First-principles data

| compound | theory | remark | Zr-Br separation at the saddle point for the dissociating bond [angstrom] | length of the forming Al-Br bond in the transition state [angstrom] | imaginary frequency of the transition state (magnitude, rigid slab) [cm-1] | Bader charge on the adsorbate in the transition state (net) [e] | ZPVE correction to the forward barrier height [eV] |
|---|---|---|---|---|---|---|---|
| Al(CH3)3* + ZrBr4* → Al(CH3)3Br* + ZrBr3* on the Al-terminated (110) surface of D0₂₃ ZrAl3 | rev-vdW-DF2 | close to its periodic image, so may depend on the cell's size | 3.86 | 2.77 | 39 | -1.45 | 0.02 |